* amorphous Ge45Ga8Se28S19: r²SCAN with HSE06's shift (remark: a learned potential made the glass) refractive index at 1550 nm 3.555
* glassy Se57As31Sb7Ge5: r²SCAN+rVV10 (remark: a learned potential made the glass) density 4.528 g/cm³, Young's modulus 16.2 GPa, mean coordination 2.50, mean bond length 2.462 Å, formation energy -0.0812 eV/atom
* glassy Y2O3-Lu2O3-HfO2 (molar ratio 44.2:22.5:33.3): r2SCAN (remark: a learned potential made the glass) static dielectric constant 18.4
* glassy S67Sb33: r²SCAN+rVV10 (remark: a learned potential made the glass) density 3.789 g/cm³, Young's modulus 19.9 GPa, mean bond length 2.448 Å, formation energy -0.140 eV/atom
* glassy Y2O3-ZrO2-Ta2O5 (molar ratio 45.9:49.6:4.5): r²SCAN+rVV10 (remark: a learned potential made the glass) density 5.388 g/cm³, Young's modulus 115 GPa, mean coordination of the cations 6.25, mean bond length 2.225 Å, formation energy -3.73 eV/atom
* amorphous As42Ge24Te34: r²SCAN with HSE06's shift (remark: a learned potential made the glass; this method failed a lab check: Tauc gap, between like materials) calculated Tauc gap 0.593 eV
* amorphous Ge40S32Se28: r²SCAN with HSE06's shift (remark: a learned potential made the glass) refractive index at 1550 nm 2.684
* melt-quenched amorphous Fe55B31Zr14: r2SCAN (remark: a learned potential made the glass) density 6.913 g/cm³, mean coordination 11.4, mean bond length 2.499 Å, formation energy -0.103 eV/atom
* glassy SiO2-MgO-Y2O3 (molar ratio 55.4:35.9:8.7): r2SCAN (remark: a learned potential made the glass) formation energy -3.075 eV/atom
* amorphous Al49La36Ta15 oxide: r2SCAN (remark: a learned potential made the glass) static dielectric constant 16.3
* amorphous Si35Te48Se17: r2SCAN (remark: a learned potential made the glass) static dielectric constant 8.83
* glassy Te58Ge33As9: r2SCAN (remark: a learned potential made the glass) static dielectric constant 25.0
* glassy Si0.51Al0.31Y0.18O1.5N0.17: r2SCAN (remark: a learned potential made the glass) calculated gap with tail states 3.95 eV
* glassy Ta2O5-Ga2O3-PbO (molar ratio 42.3:20.3:37.4): r²SCAN+rVV10 (remark: a learned potential made the glass) density 7.279 g/cm³, Young's modulus 61.6 GPa, mean coordination of the cations 5.35, mean bond length 2.094 Å, formation energy -2.54 eV/atom
* glassy SiO2-CaO-ZrO2-B2O3 (molar ratio 57.3:20.8:17.7:4.2): r²SCAN with HSE06's shift (remark: a learned potential made the glass) calculated Tauc gap 6.04 eV, refractive index at 633 nm 1.638
* glassy SiO2-P2O5-Y2O3 (molar ratio 76.5:18.5:4.9): r²SCAN with HSE06's shift (remark: a learned potential made the glass) calculated Tauc gap 7.15 eV, refractive index at 633 nm 1.508